Calculated properties

We ran DFT-PBEsol on the silver copper chromium oxide AgCuCr2O4 in C2/m ([100], [010] shear strain component = +2.25%) and found that its mean distance to the nearest neighbour is 1.940 Å, its shortest distance from O to its first shell of neighbours is 1.889 Å and its longest distance from O to its first shell of neighbours is 2.032 Å.
When HfTiCl8 in P2 (-1.5% uniaxial strain along [001]) is calculated with PBE+D3(BJ), the static permittivity is 6.
When ordered In0.5Ga0.5S0.75Se0.25 in P3m1 is calculated with revPBE+D3(BJ), the computed smallest direct gap is 0.952 eV.
We ran DFT-r2SCAN on ordered Hf0.8Zr0.2O2 in C2/m (remark: doubtful: it includes the strain energy of another functional's geometry) and found that its energy of formation is -3.8 eV per atom.
When ordered Sn0.5Ge1.5SiN4 in Pm (+1% equibiaxial strain in (001), other strain components zero) is calculated with DFT-PBE, the energy relative to the unstrained cell is 2.139 meV/atom and the mean in-plane stress, positive in tension is 3.301 GPa.
We ran DFT-PBE on Ba2ZrHfO6 in P4/mmm and found that its elastic Debye temperature is 494.0 K.
When the thallium bismuth chromium oxide TlBiCr2O6 in Pmm2 (lattice fixed to that of TlBiMo2O6) is calculated with TPSS, the net moment is 0.4 μB per atom.
When the hafnium niobium nitride HfNbN2 in P4/mmm is calculated with DFT-PBEsol, the energy of formation is -1.6 eV per atom.